PBEsol run on TlSeO3F (P21/m) finished: V/N = 16.2 Å^3/atom
HSEsol run on hafnium tungsten carbide (Hf3WC4) (Pm-3m) finished: calculated Eg = 0.00 eV